Calculated properties

Ti₄N (No. 221) by DFT (r2SCAN) => bulk modulus 166 GPa
Hf₂AlSi₂ (No. 71) by hybrid DFT (HSE06) => bulk modulus 147 GPa
In₃GaP₃Sb (No. 8) by MACE-MPA-0 (machine-learned potential) => bulk modulus 57 GPa
Ag₄TeSe (No. 99) by MACE-MPA-0 (machine-learned potential) => bulk modulus 16 GPa
V₂Se₃Te (No. 187) by r2SCAN+D3(BJ) => bulk modulus 40 GPa
SrSn₂Te₃ (No. 164) by DFT (PBEsol) => bulk modulus 43 GPa
RuRhInSn (No. 216) by optB88-vdW => bulk modulus 145 GPa
AgCu (No. 51) by DFT (PBEsol) => bulk modulus 138 GPa